Computed values

Ru3Cr (Imm2, No. 44), neutral Cr vacancy (VCr), simulation box of 36 atoms
functional: DFT-r2SCAN
D(E) averaged from about 0.4 eV below to about 0.4 eV above EF: 0.939 states/eV per atom

VWNb2S8 (Pmm2, No. 25), neutral vanadium-on-Nb antisite (site 2 of 2), simulation box of 24 atoms
functional: HSE06+D3(BJ)
remark: doubtful: the cells may be in different spin or electronic states, so their differences needn't come from the stated change
D(E) averaged from about 0.4 eV below to about 0.4 eV above EF: 0.133 states/eV per atom
net spin magnetic moment per cell: 5.637 Bohr magnetons

TiGeO4 (Pmmm, No. 47), substitutional F impurity at the O site (FO) (next to 1 Ge and 2 Ti), sublattice concentration 1/24
functional: DFT-HSE06
lattice parameter along the a axis: 2.896 angstrom
lattice parameter b: 6.374 angstrom
c: 6.443 angstrom
average distance from the dopant site to its 3 nearest neighbors: 2.099 angstrom
change in average atomic volume: 0.953 %

Ti (P6/mmm, No. 191), substitutional As dopant (AsTi) (11-fold site), sublattice concentration 1/36
functional: mBEEF
remark: doubtful: it includes the strain energy of another functional's geometry
substitution energy: -1.38 eV

V2TiN (P4/nmm, No. 129)
functional: vdW-DF-cx
D(E) averaged from about 0.4 eV below to about 0.4 eV above EF: 0.827 states/eV per atom

Zr2HfS6 (R-3, No. 148), substitutional Nb impurity at the Hf site (NbHf), sublattice concentration 1/4
functional: HSE06+D3(BJ)
remark: doubtful: it includes the strain energy of another functional's geometry
substitution energy: 2.79 eV

B2 RuV
functional: MS0
D(E) averaged from about 0.4 eV below to about 0.4 eV above EF: 1.433 states/eV per atom

Pd9MnHf2 (P4/mmm, No. 123), substitutional Sc impurity at the Hf site (ScHf), sublattice concentration 1/4
functional: DFT-r2SCAN
substitution energy: 0.16 eV

CdLu, slab cut parallel to the (110) plane, about 13 Å thick, with indium in place of the outermost cadmium
functional: HISS+SOC
theoretical VBM–CBM gap: 0.00 eV

W5Si3 (C2/c, No. 15), substitutional Ag impurity at the W site (AgW) (15-fold site), sublattice concentration 1/20
functional: DFT-PBEsol
D(E) averaged from about 0.4 eV below to about 0.4 eV above EF: 0.554 states/eV per atom

La6CoRhC8 (P-1)
functional: WC
remark: doubtful: it includes the strain energy of another functional's geometry
formation energy referenced to the C2/m phases of La3CoC4 and La3RhC4: 3.422 meV/atom

Y6NiSn2 (P-62m), Ge substituting for Sn, 1 in 6
functional: DFT-r2SCAN
lattice parameter along the a axis: 8.439 angstrom
c: 3.934 angstrom
average distance from the dopant site to its 11 nearest neighbors: 3.323 angstrom
change in average atomic volume: -1.359 %

Ag4Cu, (0001) film, about 11 Å thick ({111} on the underlying cubic axes), with Li for the outermost Ag
functional: DFT-HSE06
theoretical VBM–CBM gap: 0.00 eV

ScGeSbTe4 (P1, No. 1), neutral Te vacancy (VTe) (next to 1 Ge, 1 Sb and 2 Sc), simulation box of 28 atoms
functional: DFT-PBEsol
mean outward displacement of first-shell atoms from the defect site: -0.117 angstrom
maximum host-atom displacement: 0.960 angstrom

Pt2SnO6 (C2/m, No. 12)
functional: HISS+SOC
average electron effective mass: 1.07 m_0

InB2P2As (P3m1, No. 156), substitutional Sb impurity at the As site (SbAs), sublattice concentration 1/4
functional: PET-OMAD-S (machine-learned potential)
substitution energy: 0.73 eV

V5Ga3 (Fmmm), neutral V vacancy (11-fold site), 32-atom cell
functional: DFT-HSE06
D(E) averaged from about 0.4 eV below to about 0.4 eV above EF: 0.442 states/eV per atom

NiMoTi4 (P4/mmm, No. 123)
functional: SevenNet-0 (machine-learned potential)
Voigt–Reuss–Hill shear modulus: 33.11 GPa
Young's modulus (Voigt–Reuss–Hill average): 92.37 GPa
stiffness matrix element C11: 180.4 GPa
stiffness matrix element C12: 121.3 GPa
stiffness matrix element C13: 128.4 GPa
stiffness matrix element C33: 205.0 GPa

CeAgCd2 (Fm-3m)
functional: DFT-HSE06
D(E) averaged from about 0.2 eV below to about 0.2 eV above EF: 0.355 states/eV per atom
spin polarisation of the electronic states near the Fermi level: -9.72 %
maximum local spin moment: 0.993 Bohr magnetons

Al6NiTi (C2/m, No. 12), (010)-oriented surface, 5.9-Å-thick slab
functional: DFT (LDA)
remark: doubtful: it includes the strain energy of another functional's geometry
surface energy: 1.66 J m-2

SrPtGa3 (Cmcm), (100) surface, 6.3 Å film
functional: DFT-r2SCAN
electron work function: 4.01 eV

Fe4As4TeSe3 (P1, No. 1)
functional: DFT-r2SCAN
remark: doubtful
reciprocal of the direction-averaged inverse hole effective mass: 1.881 m_0

TaTi3C4 (Cmmm), Hf substituting for Ti (site 1 of 2), 1 in 12
functional: DFT-r2SCAN
D(E) averaged from about 0.4 eV below to about 0.4 eV above EF: 0.228 states/eV per atom

BaMg, (101) film, about 12 Å thick
functional: HSEsol+SOC
theoretical VBM–CBM gap: 0.00 eV